DFT results

compound & symmetry & system & theory & remark & result \\
\hline
Pt$_{6}$FeMn$_{2}$Mg$_{3}$ & Cmmm, orthorhombic & - & LDA & not the ground state; doubtful: it includes the strain energy of another functional's geometry & MgFePt$_{2}$–MgMnPt$_{2}$ mixing energy (P4/mmm endmembers as reference) 13.33 meV atom⁻¹ \\
Hg4S2SeTe & Cm & on the lattice of Cd4S2SeTe & r²SCAN & - & calculated bandgap energy 0.0 eV \\